| compound | symmetry | case | functional | remark | result |
|---|---|---|---|---|---|
| SrYIr4 | F-43m | at the lattice parameters of CaYIr4 | r2SCAN meta-GGA | - | DOS near E_F (about ±0.2 eV) 0.870 states/eV per atom; intraband plasma frequency ω_p (isotropic average) 3.480 eV; direction-averaged ρλ 13.04 10⁻¹⁶ Ω m² |
| HgCd3STe3 | R3m | - | TM | - | average volume per atom 32.0 Å3/atom |
| BeZn2S3 | Imm2 | - | TM | doubtful: the cell isn't fully relaxed | average volume per atom 17.5 Å3/atom |
| Ti2VAlC2 | P3m1 | - | r2SCAN meta-GGA | - | average volume per atom 12.0 Å3/atom |